Task: estimate the r2SCAN result for MgHgSi (space group F-43m).
Answer: density 6.66 g/cc, ΔE vs. competing phases 214 meV/atom, cohesion energy 2.22 eV atom⁻¹ and DOS at the Fermi level 0.15 per eV per atom

Q: What does r²SCAN+rVV10 give for InGa3S4 (space group Pnma)?
A: The E_f is -0.7 eV atom⁻¹.

Q: What does r²SCAN+rVV10 give for Mg2InSbTe2 (space group P3m1)?
A: The net spin moment is 0.0 μB/atom.

Task: estimate the r2SCAN result for La2GaAlO6 (space group P2_1/c) (temperature: 400).
Answer: largest principal value of the r2SCAN BTE lattice thermal conductivity tensor at 400 K 4.51 W/mK, κL (avg., isotopically pure, 400 K, r2SCAN-BTE) 3.98 W/mK, four-phonon scattering fraction for heat-carrying modes at 400 K from the Boltzmann transport equation with r2SCAN 13.2 %, phonon mean free path at which the normalized cumulative κL reaches 0.5 (BTE with r2SCAN, T = 400 K) 7.5 nm, κ_lat along the a axis at 400 K from the phonon Boltzmann equation in r2SCAN 4.01 W/mK and r2SCAN lattice thermal conductivity κL in the b direction at 400 K from the phonon Boltzmann equation 3.58 W/mK

Task: estimate the r2SCAN result for the (10-11) surface of TiO2 (titanium(IV) oxide) (space group P-31m).
Answer: surface energy σ 0.8 J m⁻²
As measured, TiO2 (rutile, P42/mnm) has a mean surface energy of 2.2 J/m² (surface enthalpy).

Task: estimate the r2SCAN result for TlSiTe3 (space group R-3).
Answer: E_f -0.1 eV atom⁻¹

Q: What does r²SCAN+U give for FeSc(BO3)2 (space group R-3)?
A: The E_f is -2.8 eV atom⁻¹.

Q: What does r²SCAN+rVV10 give for CsSbTe4 (space group P2_1/m)?
A: The E_f is -0.4 eV atom⁻¹.

Q: What does r2SCAN give for SrSnTe2 (space group C2/m)?
A: The density is 5.42 g/cc, the ΔE vs. competing phases is 42 meV/atom and the cohesion energy is 3.51 eV atom⁻¹.

Task: estimate the r²SCAN+U result for Pb2MoO4 (space group P-42_1c).
Answer: volume 17 A^3/atom

Task: estimate the HSE06 result for InAlF4 (space group Pnma).
Answer: theoretical energy gap 3.0 eV

Task: estimate the isotropic Eliashberg theory in r²SCAN result for TiNb2 (space group P-3m1).
Answer: superconducting Tc within the isotropic approximation to Eliashberg theory 11.9 K
In experiments on TiNb2 (Im-3m), the superconducting temperature is 9.3 K.